Calculated properties

reconstructed, unterminated β-Si<sub>3</sub>N<sub>4</sub>(0001) slab, one impact of a neutral 5 eV O atom, incident along the normal, aimed at a point 0.1 Å from the highest Si atom, on a line that passes 0.10 Å from Si 0.6 Å below the top and 1.66 Å from N at the top, slab at 0 K; r2SCAN molecular dynamics (remark: the total energy wasn't well conserved; one trajectory, not a mean); peak recoil kinetic energy of any single Si atom in the slab 3.38 eV; peak recoil kinetic energy of any single N atom in the slab 1.13 eV
amorphous SiO2 with 4.1 OH per nm², band of the Si-O stretch of OH bonded to Si (mixed with the Si-O stretch of O bonded to Ru and Si; the highest in wavenumber of 3 such; one mode per cell) at the reacting site after the step O-H* + O-Ru(C5H5)* → (O)2Ru* + CpH (earlier: RuCp2 binds at O-H and loses Cp as CpH), 1.5 nm² cell; rev-vdW-DF2 (remark: one small patch, and a learned potential made the glass; the product may have lower forms); mean length of the bonds involved in the stretch 1.618 Å
amorphous GeSe2, one Xe atom, at one cell's bottleneck, centred 2.23 Å from the nearest atom of the undisturbed glass, closest contact Xe to Se 3.33 Å, at the transition state; r2SCAN+rVV10 (remark: a learned potential made the glass; what the saddle joins is unconfirmed; counted from a lower form of the glass; the top is approximate, as no saddle converged); q<sub>Bader</sub>(Xe) 0.00 e; largest atomic displacement u<sub>max</sub> (glass atoms only) 1.59 Å; strain energy E<sub>strain</sub> of the host glass 1.42 eV
layered hexagonal (held flat) ZnS with Cd on 4.17% of the cation sites, stress-free, one quasi-random Zn46Cd2S48 cell; r2SCAN+rVV10; mean Bader charge on Zn atoms 1.00 e; mean Bader charge on Cd atoms 0.97 e; mean Bader charge on S atoms -1.00 e
substitutional Ru on the Al sublattice at the Σ9 (221)/[1-10] STGB in CsCl-type NiAl, substituting on the most open Al site, one solute atom per 0.74 nm²; DFT (r2SCAN) (remark: not checked against measurements); segregation energy relative to a substitutional site in bulk NiAl (negative = favorable segregation) -0.34 eV
bare (0001)-oriented slab of hexagonal La<sub>2</sub>O<sub>3</sub>, surface O atom (bonded to 3 La, and to Si of the adsorbate; 0.6 Å above the adsorbate-free surface's top heavy atom) beside reacted SiHCl3 (split into Cl2HSi (on La and O) and Cl (on La)), coverage 0.83 per nm²; r2SCAN on r2SCAN+rVV10 geometries (remark: other products may be lower; a little less sure, as it converged slowly); Q<sub>Bader</sub> of O (final state, incl. core-hole charge) -0.91 e
V_O+H complex in a-SnZnO with Sn:Zn = 1:2, Fermi level at the conduction band minimum, against ½O2 and ½H2; DFT (r2SCAN) (remark: a learned potential made the glass; not checked against measurements; some of its traps are shallow in r2SCAN, and may ionise in a larger cell); standard deviation of the formation energy over sites, charge state -1 0.50 eV
single interstitial P atom in a-Ni<sub>50</sub>Zr<sub>50</sub>, relaxed from the largest voids, mean over sites; RPBE on r2SCAN geometries (remark: the same calculation in r2SCAN missed its lab check; a learned potential made the glass; single hops understate the barrier to diffusion); min E<sub>m</sub> (single hop) 0.83 eV
rutile GeO<sub>2</sub>, Zn atom occupying a Ge lattice site (Zn<sub>Ge</sub>), net spin 1 μB at charge -1 and 0 μB at charge -2; DD-r2SCAN + one-dimensional multiphonon theory with HSE06 coupling (remark: other routes probably dominate; such values missed their lab check badly, and real capture can be far faster); direct MPE hole capture cross section at 300 K (initial charge -2) 2.8e-23 cm²
amorphous In-Ga-Zn-O (In:Ga:Zn = 5:1:3), Ga atom (bonded to 4 O; 3.20 Å from the defect) at interstitial H (charge +1; as a hydroxyl; nearest metals Ga at 2.3 Å, In at 2.5 Å, Ga at 2.8 Å, In at 2.9 Å and Zn at 3.0 Å); LAK on r2SCAN geometries (remark: such values missed their lab check; a learned potential made the glass; includes a lasting rearrangement of the glass); ⁷¹Ga quadrupole coupling constant (C_Q) 20.9 MHz
uncovered (0001) face of titanium, O atom (in O2Ru; bonded to Ru, and to 3 Ti of the surface; one of 2 alike) of reacted RuO4 (split into ORu (on Ti) and 3 × O (on Ti)), coverage 0.84 per nm²; RPBE ΔSCF on r2SCAN+rVV10 geometries (remark: its lab check passed, but had no case like this; other products may be lower); binding energy of the O 1s photoemission line (zero at the Fermi level, calibrated using one measured line) 530.77 eV
the reactant complex of the gas-phase protolysis TaH2Cp2I + HI → TaHCp2I2 + H2, singlet; r2SCAN-D4//ωB97X-D3(BJ) (remark: not checked against measurements); ΔH(298 K) relative to separated reactants -31.4 kJ/mol
bare Pt(111), surface Pt atom (bonded to 9 Pt, and to O of the adsorbate; 0.1 Å above the adsorbate-free surface's top heavy atom; one of 3 alike) beside reacted H2O2 (split into 2 × OH (on Pt)), coverage 0.94 per nm²; r2SCAN on r2SCAN+rVV10 geometries (remark: other products may be lower); ground-state q<sub>Bader</sub>(Pt) 0.18 e; Q<sub>Bader</sub> of Pt (final state, incl. core-hole charge) 0.20 e; spread of the Pt 4f7/2 initial-state shifts across like atoms (highest minus lowest) 0.17 eV
hydroxylated m-HfO<sub>2</sub>(-111) surface (OH coverage: 2.3 nm⁻² terminal, 2.3 nm⁻² bridging), band of the Si-H stretch of SiH bonded to Hf and two O (one mode per cell) at the reacting site after the step O-H* + SiH3(NSi2H6) → O-SiH3* + disilazane, 1.3 nm² cell; DFT (PBEsol) (remark: the product may have lower forms); mean length of the bonds involved in the stretch 1.497 Å
ZrSiO<sub>4</sub> (No. 141), As interstitial (As<sub>i</sub>); r2SCAN with HSE06 band edges (remark: a lower state may be missing; an unsure finite-size correction; the host's gap may be too narrow; the guest may have taken a host atom's site); ε(3+/5+) − E<sub>v</sub> 1.70 eV; E<sub>c</sub> − ε(3+/5+) 4.74 eV; ε(+/3+) − E<sub>v</sub> 3.65 eV; E<sub>c</sub> − ε(+/3+) 2.80 eV
amorphous In-Ga-Zn-O (In:Ga:Zn = 2:1:3), Zn atom (bonded to 5 O; 3.17 Å from the defect) at interstitial H (charge -1; as H on metal; nearest metals Ga at 1.6 Å, In at 1.9 Å, Zn at 2.7 Å, Zn at 3.0 Å and Ga at 3.2 Å); HSE06 on r2SCAN geometries (remark: such values missed their lab check; a learned potential made the glass; usually not the lowest form at this charge); ⁶⁷Zn NQCC (C_Q) 10.2 MHz
CuAu-I ordered In<sub>0.5</sub>Ga<sub>0.5</sub>As, complex formed by a Si atom occupying an In lattice site and an In vacancy (Si<sub>In</sub>–V<sub>In</sub>), an ordered alloy, in its lowest form at each charge; DD-r2SCAN (remark: not checked against measurements); charge-state -1 relaxation volume, Fermi level pinned to the valence band edge -41.2 Å³; relaxation volume ΔV<sub>rel</sub> of the -1 charge state, Fermi energy at the conduction band edge -57.1 Å³; formation energy shift per percent of tensile biaxial (001) strain, q = -1, at E<sub>F</sub> = E<sub>V</sub> 242 meV/%; min ∂E<sub>form</sub>/∂ε for uniaxial stress along tetragonal [100], tension positive, minimum taken over orientations, charge state q = -1, ε<sub>F</sub> = VBM 70 meV/%; maximum strain derivative of the defect formation energy over orientations, uniaxial tension along [100] of the tetragonal cell, charge state -1, Fermi level at the VBM 167 meV/%
Ge(111) whose top-layer Ge atoms each carry one H, etch step (*Ge)GeH2Cl + H(g) → *Ge• + GeH3Cl(g) (H• breaking the last Ge-Ge back bond), 1.25 nm² cell; HSE06-D3(BJ)//r2SCAN+rVV10 with a CCSD(T) cluster correction (remark: not checked against measurements); reactant adsorption energy before reaction (negative means binding) 0.00 eV; ΔE<sub>r</sub> from isolated reactants to desorbed products -0.80 eV; reaction energy before product desorption, relative to the separated reactants -1.15 eV; product desorption energy 0.34 eV
rutile SnO<sub>2</sub>, Os atom occupying a Sn lattice site (Os<sub>Sn</sub>), charge +1, spin 3/2, about D2h symmetry, nucleus: O with 3 Sn at 2.05 to 2.07 Å, 4.24 Å from the atom with the most spin, mean of 8 alike; DD-PBE0 on HSE06 geometries; ¹⁷O isotropic hyperfine coupling constant -0.55 MHz; A<sub>dip</sub>(¹⁷O) (A∥ = A<sub>iso</sub> + 2A_dip) -0.27 MHz; oxygen-17 quadrupole coupling constant (QCC) 6.65 MHz; net spin within the atom's Voronoi cell 0.003 electrons
c-BN, Fe interstitial (Fe<sub>i</sub>), charge -1, 1 unpaired electron, no free-carrier scattering; HSE06 (partly with r2SCAN force constants) + T-matrix and Boltzmann transport (remark: the same calculation in r2SCAN missed its lab check on dopants that give free carriers; the defect's scattering is probably a little low; leaves out scattering by the defect's spin or reorientation; may not be converged in the phonon mesh; rough, as it's largely extrapolated to long waves; from a small supercell, whose images affect the defect strongly); phonon thermal conductivity at 300 K and a defect density of 1 × 10²¹ cm⁻³ 71.3 W/m·K
elementary step cyclo[CH<sub>2</sub>CH<sub>2</sub>CH<sub>2</sub>CHCH]* → cyclo[CH<sub>2</sub>CH<sub>2</sub>CHCHCH]* + H* on the Si/Ti-terminated Ti<sub>5</sub>Si<sub>3</sub>(0001) surface; harmonic transition-state theory on r2SCAN+rVV10//rev-vdW-DF2 (remark: the same calculation in rev-vdW-DF2 missed its lab check on barriers; run without spin, with rev-vdW-DF2's change with spin added; the program warned about an electronic state); 200 °C forward rate constant, log10(k/s⁻¹) 5.7; 300 °C forward rate constant, log10(k/s⁻¹) 7.0; 400 °C forward rate constant, log10(k/s⁻¹) 7.8; log10 of the backward rate constant in site⁻¹ s⁻¹ at 300 °C and unit coverages -0.9; log10 of the reactive sticking probability at 300 °C 0.0
amorphous In-Ga-Zn oxide (In:Ga:Zn = 1:4:1), O atom (bonded to 3 Ga; 3.08 Å from the defect) at an O vacancy (charge 0; the missing O was bonded to 3 Ga; nearest metals Ga at 1.5 Å, Ga at 1.7 Å, Ga at 2.5 Å, Ga at 3.3 Å and Ga at 3.5 Å); DFT (r2SCAN) (remark: such values missed their lab check; a learned potential made the glass); electric quadrupole coupling constant C_Q of the O-17 nucleus 4.20 MHz; asymmetry parameter of the nuclear quadrupole interaction 0.56
Al substituting for Ni at the (111) twin boundary in MnP-type NiSi, 0.88 solute atoms per nm²; r2SCAN + Landauer transport (remark: this method missed its lab check on pure metals' clean boundaries; may not be converged); excess specific resistance relative to the clean boundary -0.060 fΩ m²; resistance–area product (RA) 1.49 fΩ m²; mean electron reflectivity 47.8 %; Landauer–Büttiker conductance per unit area 0.3197 ×10¹⁵ S/m²
β-Ga<sub>2</sub>O<sub>3</sub>(-201) capped with amorphous Al<sub>2</sub>O<sub>3</sub>, O atom (bonded to 3 Al at 1.78 to 1.84 Å; 4.6 Å from the defect's centre; 3.6 Å into the amorphous Al2O3 from the other interface) at an O vacancy (charge +2; 5.4 Å into the amorphous Al2O3 from the interface) in a stack; r2SCAN ΔSCF on HSE06 geometries (remark: atoms' shifts narrowly missed their lab check; one small model of the interface; the glass has partly ordered; includes a wider rearrangement of the stack; atoms move off their sites); O 1s CLS vs. the same atom with the defect absent 1.38 eV